Simulation summary

Crystal; Space group; Method; Result
rhombohedral Al10Mg3Ca3Te20; R3, #146; r2SCAN meta-GGA; calculated Eg 1.89 eV
rhombohedral Cu3La (01-12) surface; R-3m, #166; r2SCAN+rVV10; work function φ 3.21 eV